Relaxed structures from a DFT study of Se on N's site at the threading edge (a-type) dislocation in AlN (P63mc)

They can include metastable forms and reference structures, such as a clean host or a free molecule. Learned potentials proposed many of the starting structures, and made any amorphous part.

The defect in the dipole's cell (Al340N339Se, charge +1), relaxed in r2SCAN:
680
Lattice="26.4386 0 -0.0002 1.6211 26.9622 -0.0001 0 0 9.9566" pbc="T T T"
Al 2.894 19.486 0.001
Al 23.597 18.728 0.089
N 8.995 9.058 1.818
N 22.202 16.222 1.846
N 23.617 18.862 1.831
N 20.898 19.102 1.844
Se 23.749 21.629 1.775
N 18.88 0.224 1.902
N 22.173 0.171 1.904
N 25.496 0.277 1.899
N 2.372 0.429 1.899
N 15.577 0.38 1.9
N 5.689 0.599 1.899
N 12.262 0.575 1.899
N 8.976 0.67 1.899
N 20.556 2.83 1.896
N 23.8 2.838 1.897
N 0.641 2.943 1.896
N 17.304 2.918 1.897
N 3.954 3.104 1.897
N 14.009 3.086 1.898
N 7.312 3.308 1.9
N 10.658 3.303 1.9
N 19.001 5.525 1.891
N 22.183 5.483 1.89
N 25.374 5.522 1.892
N 2.165 5.646 1.896
N 15.794 5.647 1.896
N 5.46 5.858 1.903
N 12.512 5.863 1.904
N 8.988 6.246 1.931
N 20.662 8.191 1.881
N 23.727 8.182 1.881
N 17.619 8.291 1.881
N 26.784 8.269 1.881
N 3.35 8.452 1.877
N 14.634 8.475 1.877
N 6.225 8.741 1.854
N 11.767 8.755 1.853
N 22.201 10.881 1.872
N 25.189 10.928 1.873
N 19.22 10.959 1.872
N 1.704 11.099 1.875
N 16.282 11.148 1.874
N 4.605 11.357 1.87
N 13.383 11.384 1.868
N 7.498 11.614 1.855
N 10.49 11.622 1.854
N 20.728 13.611 1.863
N 23.684 13.581 1.864
N 26.619 13.739 1.872
N 17.817 13.822 1.871
N 3.08 14.002 1.876
N 14.91 14.049 1.872
N 6.002 14.228 1.87
N 11.985 14.245 1.867
N 8.993 14.308 1.866
N 25.131 16.338 1.862
N 19.334 16.477 1.865
N 1.563 16.646 1.881
N 16.433 16.724 1.874
N 4.494 16.869 1.879
N 13.49 16.9 1.873
N 7.485 16.98 1.875
N 10.498 16.989 1.873
N 26.408 19.265 1.888
N 18.036 19.385 1.872
N 2.903 19.5 1.886
N 5.925 19.63 1.883
N 15.068 19.553 1.877
N 8.984 19.68 1.881
N 12.042 19.653 1.879
N 20.101 21.925 1.892
N 27.415 22.036 1.914
N 16.883 22.14 1.889
N 4.204 22.217 1.895
N 7.386 22.315 1.89
N 10.552 22.336 1.888
N 13.712 22.275 1.888
N 22.113 24.499 1.926
N 18.753 24.64 1.903
N 25.512 24.567 1.923
N 2.417 24.723 1.902
N 15.448 24.836 1.896
N 5.712 24.886 1.897
N 8.964 24.974 1.895
N 12.196 24.958 1.895
Al 18.909 2.033 2.476
Al 22.176 1.99 2.477
Al 25.464 2.08 2.476
Al 2.33 2.225 2.477
Al 15.622 2.182 2.476
Al 5.663 2.403 2.476
Al 12.299 2.381 2.476
Al 8.983 2.484 2.476
Al 20.581 4.634 2.477
Al 23.785 4.641 2.477
Al 0.578 4.737 2.478
Al 17.369 4.717 2.477
Al 3.852 4.892 2.48
Al 14.113 4.879 2.479
Al 7.212 5.098 2.498
Al 10.762 5.096 2.498
Al 19.106 7.323 2.478
Al 22.191 7.28 2.478
Al 25.284 7.318 2.479
Al 1.918 7.435 2.482
Al 16.054 7.441 2.48
Al 4.919 7.621 2.483
Al 13.069 7.629 2.482
Al 7.744 7.926 2.489
Al 10.253 7.935 2.49
Al 20.688 9.98 2.476
Al 23.708 9.97 2.477
Al 17.694 10.085 2.477
Al 26.717 10.059 2.478
Al 3.24 10.244 2.478
Al 14.751 10.274 2.475
Al 6.138 10.514 2.472
Al 11.857 10.53 2.471
Al 8.997 10.756 2.47
Al 19.218 12.741 2.473
Al 22.198 12.656 2.473
Al 25.19 12.704 2.475
Al 1.703 12.884 2.477
Al 16.294 12.944 2.472
Al 4.609 13.141 2.475
Al 13.388 13.172 2.472
Al 7.518 13.362 2.476
Al 10.476 13.371 2.475
Al 23.691 15.34 2.467
Al 20.707 15.373 2.47
Al 26.641 15.509 2.479
Al 17.81 15.612 2.47
Al 3.096 15.787 2.479
Al 14.908 15.842 2.473
Al 6.021 15.998 2.479
Al 11.972 16.018 2.475
Al 8.996 16.075 2.476
Al 22.221 17.965 2.458
Al 25.078 18.099 2.473
Al 19.38 18.258 2.462
Al 1.514 18.425 2.483
Al 16.496 18.518 2.473
Al 4.457 18.649 2.481
Al 13.527 18.684 2.474
Al 7.471 18.758 2.477
Al 10.507 18.768 2.475
Al 21.422 20.747 2.538
Al 26.018 20.95 2.543
Al 18.387 21.151 2.463
Al 2.677 21.27 2.472
Al 15.249 21.333 2.469
Al 5.831 21.41 2.475
Al 12.113 21.437 2.472
Al 8.977 21.463 2.474
Al 20.357 23.716 2.475
Al 23.829 23.849 2.544
Al 27.25 23.837 2.477
Al 17.039 23.924 2.471
Al 4.114 24.003 2.476
Al 7.361 24.104 2.475
Al 10.575 24.126 2.474
Al 13.789 24.064 2.472
Al 22.12 26.329 2.475
Al 18.809 26.444 2.475
Al 25.489 26.396 2.468
Al 2.374 26.523 2.476
Al 15.497 26.633 2.474
Al 5.688 26.682 2.475
Al 8.967 26.774 2.474
Al 12.22 26.758 2.474
N 7.712 7.836 4.341
N 10.283 7.839 4.341
N 8.997 10.726 4.326
N 10.467 13.35 4.349
N 23.699 15.327 4.348
N 20.697 15.355 4.349
N 22.194 17.922 4.317
N 25.086 18.11 4.346
N 19.376 18.232 4.341
N 18.917 2.038 4.388
N 22.178 1.999 4.389
N 25.463 2.103 4.384
N 15.624 2.202 4.387
N 2.329 2.253 4.386
N 5.665 2.429 4.39
N 12.297 2.405 4.391
N 8.983 2.506 4.391
N 20.584 4.641 4.38
N 17.377 4.725 4.382
N 23.785 4.652 4.38
N 0.573 4.755 4.38
N 3.846 4.914 4.385
N 14.12 4.896 4.386
N 7.226 5.13 4.392
N 10.748 5.126 4.393
N 19.113 7.318 4.37
N 22.192 7.28 4.371
N 25.279 7.319 4.37
N 1.903 7.43 4.368
N 16.07 7.428 4.368
N 4.886 7.597 4.361
N 13.102 7.601 4.361
N 20.686 9.972 4.364
N 23.71 9.964 4.364
N 26.721 10.05 4.365
N 17.689 10.069 4.364
N 3.244 10.228 4.364
N 14.746 10.251 4.363
N 6.142 10.487 4.352
N 11.853 10.499 4.352
N 22.198 12.646 4.358
N 19.206 12.724 4.358
N 25.201 12.695 4.36
N 1.715 12.873 4.365
N 16.279 12.921 4.361
N 4.622 13.123 4.362
N 13.374 13.149 4.359
N 7.525 13.343 4.35
N 26.647 15.51 4.364
N 17.796 15.589 4.357
N 3.101 15.778 4.368
N 14.895 15.821 4.363
N 6.026 15.985 4.363
N 11.963 16.003 4.36
N 8.994 16.064 4.359
N 1.486 18.437 4.372
N 16.496 18.501 4.365
N 4.446 18.644 4.374
N 13.525 18.675 4.367
N 7.467 18.754 4.37
N 10.505 18.763 4.368
N 21.512 20.759 4.396
N 18.415 21.154 4.381
N 2.646 21.28 4.383
N 15.26 21.337 4.379
N 5.82 21.417 4.382
N 12.116 21.442 4.377
N 8.973 21.47 4.378
N 20.38 23.724 4.398
N 17.049 23.941 4.388
N 27.256 23.857 4.391
N 4.109 24.021 4.389
N 7.359 24.121 4.384
N 10.576 24.14 4.382
N 13.793 24.079 4.384
N 22.15 26.298 4.397
N 25.485 26.406 4.38
N 18.818 26.461 4.391
N 2.372 26.552 4.388
N 5.687 26.707 4.388
N 15.499 26.656 4.388
N 8.967 26.795 4.387
N 12.22 26.778 4.387
N 25.861 21.062 4.465
N 23.898 23.656 4.477
Al 5.45 5.869 4.939
Al 12.526 5.871 4.938
Al 8.991 6.305 4.859
Al 8.997 8.999 4.94
Al 20.906 19.067 4.946
Al 18.882 0.239 4.966
Al 22.177 0.203 4.967
Al 25.507 0.322 4.967
Al 15.571 0.407 4.964
Al 2.382 0.469 4.966
Al 5.695 0.627 4.963
Al 12.259 0.599 4.962
Al 8.978 0.692 4.961
Al 17.304 2.938 4.962
Al 20.556 2.854 4.964
Al 23.802 2.868 4.964
Al 0.645 2.977 4.963
Al 3.957 3.136 4.96
Al 14.008 3.111 4.96
Al 7.314 3.337 4.954
Al 10.657 3.329 4.953
Al 19.005 5.537 4.96
Al 22.183 5.498 4.962
Al 25.372 5.54 4.961
Al 2.158 5.663 4.957
Al 15.804 5.657 4.956
Al 20.662 8.19 4.963
Al 23.726 8.183 4.964
Al 17.622 8.284 4.963
Al 26.782 8.267 4.964
Al 3.344 8.44 4.964
Al 14.64 8.457 4.963
Al 6.23 8.707 4.955
Al 11.763 8.718 4.954
Al 19.212 10.946 4.964
Al 22.199 10.872 4.965
Al 25.194 10.918 4.966
Al 1.713 11.084 4.966
Al 16.271 11.126 4.962
Al 4.62 11.334 4.963
Al 13.37 11.359 4.96
Al 7.511 11.584 4.959
Al 10.48 11.591 4.958
Al 20.718 13.594 4.965
Al 23.687 13.568 4.966
Al 26.629 13.726 4.969
Al 17.8 13.797 4.961
Al 3.098 13.98 4.966
Al 14.892 14.024 4.961
Al 6.019 14.204 4.965
Al 11.971 14.223 4.962
Al 8.995 14.29 4.961
Al 22.2 16.199 4.964
Al 25.12 16.331 4.972
Al 19.319 16.451 4.957
Al 1.571 16.629 4.973
Al 16.42 16.698 4.962
Al 4.506 16.848 4.971
Al 13.48 16.881 4.964
Al 7.491 16.966 4.967
Al 10.495 16.975 4.965
Al 23.57 18.801 5.035
Al 26.372 19.243 5
Al 18.048 19.358 4.963
Al 2.896 19.485 4.981
Al 15.072 19.539 4.966
Al 5.926 19.622 4.973
Al 12.043 19.646 4.967
Al 8.985 19.676 4.968
Al 20.124 21.908 4.953
Al 16.889 22.142 4.962
Al 27.471 22.082 4.988
Al 4.211 22.229 4.973
Al 7.39 22.325 4.968
Al 10.554 22.344 4.966
Al 13.715 22.281 4.965
Al 22.091 24.479 4.98
Al 25.588 24.637 4.974
Al 18.747 24.661 4.968
Al 2.444 24.769 4.974
Al 5.723 24.913 4.969
Al 15.445 24.857 4.965
Al 8.969 24.993 4.965
Al 12.196 24.975 4.964
Al 24.322 21.968 5.223
N 6.224 8.742 6.832
N 11.767 8.755 6.832
N 8.995 9.059 6.796
N 4.604 11.359 6.848
N 13.383 11.384 6.846
N 7.498 11.614 6.833
N 10.49 11.622 6.832
N 20.731 13.62 6.842
N 23.683 13.594 6.842
N 17.815 13.817 6.849
N 6.001 14.228 6.848
N 11.984 14.245 6.846
N 8.993 14.308 6.844
N 22.212 16.251 6.825
N 25.108 16.391 6.843
N 19.325 16.465 6.841
N 20.856 19.048 6.809
N 23.587 19.048 6.799
N 18.891 0.208 6.881
N 22.18 0.165 6.885
N 25.505 0.292 6.878
N 2.377 0.436 6.877
N 15.579 0.377 6.878
N 5.691 0.601 6.877
N 12.262 0.575 6.877
N 8.977 0.671 6.878
N 20.557 2.828 6.874
N 23.8 2.838 6.875
N 0.644 2.949 6.874
N 17.308 2.913 6.875
N 3.955 3.107 6.875
N 14.01 3.085 6.876
N 7.312 3.308 6.878
N 10.658 3.303 6.878
N 19.002 5.524 6.87
N 22.183 5.484 6.869
N 25.374 5.524 6.87
N 2.166 5.648 6.874
N 15.795 5.645 6.874
N 5.461 5.859 6.882
N 12.513 5.862 6.882
N 8.989 6.246 6.909
N 20.662 8.192 6.859
N 23.727 8.184 6.86
N 17.62 8.291 6.859
N 26.783 8.271 6.86
N 3.349 8.455 6.856
N 14.634 8.473 6.855
N 22.201 10.885 6.851
N 25.188 10.934 6.852
N 19.221 10.962 6.851
N 1.701 11.105 6.854
N 16.282 11.146 6.852
N 26.611 13.757 6.851
N 3.077 14.006 6.854
N 14.909 14.048 6.851
N 1.558 16.658 6.859
N 16.431 16.722 6.852
N 4.492 16.869 6.857
N 13.489 16.9 6.852
N 7.484 16.979 6.853
N 10.497 16.989 6.852
N 26.411 19.288 6.855
N 18.029 19.38 6.853
N 2.903 19.504 6.867
N 5.926 19.63 6.862
N 15.064 19.554 6.855
N 8.984 19.68 6.859
N 12.04 19.653 6.857
N 20.082 21.923 6.861
N 16.876 22.14 6.866
N 27.485 22.07 6.872
N 4.215 22.219 6.873
N 7.389 22.316 6.869
N 10.552 22.336 6.867
N 13.71 22.276 6.866
N 22.129 24.45 6.883
N 18.758 24.633 6.883
N 25.583 24.622 6.866
N 2.435 24.739 6.882
N 15.448 24.836 6.875
N 5.717 24.889 6.876
N 8.965 24.975 6.873
N 12.196 24.958 6.873
N 24.316 21.965 7.104
Al 11.857 10.529 7.449
Al 8.996 10.756 7.448
Al 20.714 15.385 7.446
Al 23.691 15.354 7.449
Al 17.806 15.604 7.45
Al 22.237 18.003 7.42
Al 25.046 18.176 7.431
Al 26.022 21.026 7.416
Al 18.366 21.148 7.446
Al 15.244 21.333 7.448
Al 23.911 23.819 7.393
Al 18.914 2.025 7.454
Al 22.176 1.987 7.455
Al 25.468 2.088 7.457
Al 2.333 2.23 7.456
Al 15.624 2.18 7.454
Al 5.664 2.404 7.455
Al 12.3 2.381 7.454
Al 8.984 2.485 7.454
Al 20.581 4.632 7.455
Al 23.785 4.642 7.455
Al 0.579 4.74 7.457
Al 17.371 4.714 7.455
Al 3.852 4.894 7.458
Al 14.114 4.878 7.457
Al 7.213 5.099 7.477
Al 10.762 5.096 7.476
Al 19.107 7.323 7.457
Al 22.191 7.281 7.456
Al 25.284 7.32 7.457
Al 1.918 7.437 7.46
Al 16.055 7.44 7.459
Al 4.918 7.622 7.462
Al 13.069 7.629 7.46
Al 7.743 7.927 7.467
Al 10.253 7.935 7.469
Al 20.688 9.982 7.454
Al 23.708 9.973 7.455
Al 17.695 10.086 7.455
Al 26.715 10.062 7.457
Al 3.237 10.248 7.456
Al 14.751 10.273 7.453
Al 6.137 10.515 7.451
Al 19.221 12.744 7.451
Al 22.199 12.661 7.451
Al 25.188 12.711 7.454
Al 1.696 12.894 7.455
Al 16.293 12.942 7.451
Al 4.606 13.143 7.454
Al 13.387 13.171 7.45
Al 7.517 13.363 7.454
Al 10.475 13.37 7.453
Al 26.625 15.536 7.453
Al 3.09 15.792 7.458
Al 14.906 15.841 7.451
Al 6.019 15.998 7.457
Al 11.971 16.017 7.453
Al 8.995 16.075 7.455
Al 19.355 18.232 7.455
Al 1.504 18.438 7.469
Al 16.488 18.516 7.451
Al 4.455 18.649 7.46
Al 13.524 18.684 7.452
Al 7.471 18.757 7.456
Al 10.507 18.767 7.453
Al 21.31 20.679 7.472
Al 2.689 21.277 7.463
Al 5.835 21.41 7.455
Al 12.112 21.437 7.451
Al 8.978 21.463 7.453
Al 20.364 23.707 7.458
Al 17.039 23.923 7.451
Al 27.273 23.854 7.461
Al 4.121 24.006 7.456
Al 7.363 24.105 7.454
Al 10.576 24.126 7.452
Al 13.789 24.064 7.451
Al 22.136 26.301 7.456
Al 18.813 26.439 7.454
Al 25.504 26.407 7.462
Al 2.38 26.533 7.457
Al 15.498 26.633 7.452
Al 5.69 26.684 7.454
Al 8.968 26.775 7.453
Al 12.221 26.758 7.452
Al 24.177 21.895 9.179
N 19.113 7.319 9.348
N 22.192 7.28 9.349
N 25.279 7.319 9.349
N 1.903 7.429 9.346
N 16.07 7.429 9.346
N 4.886 7.597 9.339
N 13.102 7.601 9.34
N 7.712 7.836 9.319
N 10.283 7.839 9.32
N 20.686 9.972 9.342
N 23.71 9.964 9.342
N 26.721 10.049 9.343
N 17.69 10.07 9.342
N 3.244 10.227 9.342
N 14.747 10.251 9.341
N 6.142 10.487 9.331
N 11.853 10.499 9.33
N 8.997 10.726 9.304
N 22.198 12.647 9.335
N 19.207 12.725 9.336
N 25.201 12.694 9.338
N 1.716 12.871 9.341
N 16.281 12.922 9.34
N 4.622 13.123 9.34
N 13.374 13.149 9.338
N 7.526 13.343 9.329
N 10.468 13.35 9.328
N 23.701 15.327 9.327
N 20.698 15.357 9.323
N 26.652 15.506 9.335
N 17.8 15.593 9.338
N 3.101 15.778 9.346
N 14.897 15.822 9.341
N 6.026 15.986 9.341
N 11.964 16.003 9.338
N 8.994 16.064 9.338
N 22.205 17.927 9.278
N 25.099 18.103 9.301
N 19.395 18.242 9.334
N 16.503 18.503 9.343
N 13.528 18.675 9.346
N 7.467 18.755 9.348
N 10.506 18.763 9.346
N 21.534 20.781 9.281
N 25.905 21.034 9.312
N 23.873 23.747 9.297
N 18.916 2.041 9.365
N 22.178 2 9.366
N 25.462 2.099 9.365
N 15.624 2.202 9.365
N 2.329 2.251 9.365
N 5.665 2.428 9.369
N 12.297 2.405 9.369
N 8.983 2.506 9.369
N 20.584 4.641 9.358
N 17.377 4.726 9.359
N 23.785 4.652 9.358
N 0.573 4.753 9.359
N 3.845 4.913 9.363
N 14.12 4.896 9.364
N 7.226 5.129 9.371
N 10.748 5.126 9.371
N 1.486 18.436 9.357
N 4.446 18.645 9.352
N 18.427 21.157 9.362
N 2.637 21.285 9.377
N 15.264 21.337 9.358
N 5.817 21.418 9.362
N 12.117 21.442 9.356
N 8.973 21.47 9.357
N 20.393 23.73 9.379
N 17.052 23.94 9.366
N 27.233 23.85 9.383
N 4.105 24.021 9.369
N 7.358 24.121 9.363
N 10.576 24.14 9.361
N 13.794 24.079 9.362
N 22.144 26.308 9.374
N 25.485 26.394 9.379
N 2.369 26.547 9.369
N 18.818 26.462 9.369
N 5.686 26.706 9.367
N 15.499 26.656 9.366
N 8.967 26.795 9.365
N 12.22 26.778 9.365
Al 8.991 6.305 9.837
Al 18.881 0.242 9.941
Al 22.175 0.203 9.942
Al 25.501 0.312 9.945
Al 15.571 0.408 9.942
Al 2.38 0.465 9.945
Al 5.695 0.626 9.942
Al 12.259 0.599 9.94
Al 8.978 0.691 9.94
Al 17.304 2.939 9.94
Al 20.555 2.854 9.941
Al 23.802 2.866 9.941
Al 0.644 2.974 9.941
Al 3.956 3.135 9.939
Al 14.008 3.111 9.938
Al 7.314 3.336 9.932
Al 10.657 3.329 9.932
Al 19.005 5.537 9.938
Al 22.183 5.498 9.94
Al 25.372 5.539 9.939
Al 2.157 5.662 9.935
Al 15.804 5.657 9.933
Al 5.45 5.869 9.917
Al 12.526 5.871 9.916
Al 20.662 8.19 9.941
Al 23.726 8.183 9.942
Al 17.622 8.284 9.941
Al 26.782 8.266 9.942
Al 3.344 8.44 9.942
Al 14.64 8.458 9.941
Al 6.23 8.707 9.933
Al 11.763 8.718 9.932
Al 8.996 8.999 9.918
Al 19.212 10.946 9.942
Al 22.199 10.872 9.943
Al 25.195 10.918 9.944
Al 1.714 11.083 9.944
Al 16.272 11.127 9.94
Al 4.62 11.334 9.941
Al 13.371 11.359 9.939
Al 7.512 11.584 9.937
Al 10.48 11.591 9.937
Al 20.718 13.595 9.942
Al 23.688 13.566 9.945
Al 26.631 13.724 9.945
Al 17.801 13.799 9.94
Al 3.098 13.98 9.944
Al 14.893 14.024 9.94
Al 6.019 14.205 9.943
Al 11.971 14.223 9.94
Al 8.995 14.29 9.94
Al 22.2 16.2 9.941
Al 25.13 16.323 9.946
Al 19.325 16.455 9.939
Al 1.571 16.63 9.949
Al 16.422 16.699 9.941
Al 4.506 16.849 9.949
Al 13.482 16.881 9.943
Al 7.491 16.966 9.945
Al 10.496 16.976 9.943
Al 20.938 19.09 9.926
Al 18.056 19.361 9.944
Al 15.076 19.539 9.946
Al 12.045 19.646 9.945
Al 8.986 19.676 9.946
Al 20.146 21.917 9.933
Al 16.895 22.143 9.944
Al 7.389 22.325 9.947
Al 10.555 22.343 9.945
Al 13.717 22.281 9.944
Al 22.127 24.484 9.94
Al 18.752 24.663 9.945
Al 5.72 24.911 9.947
Al 15.447 24.856 9.943
Al 8.968 24.993 9.944
Al 12.197 24.975 9.943
Al 26.366 19.268 9.953
Al 5.925 19.623 9.95
Al 27.415 22.058 9.953
Al 4.204 22.229 9.952
Al 25.524 24.595 9.952
Al 2.429 24.759 9.95
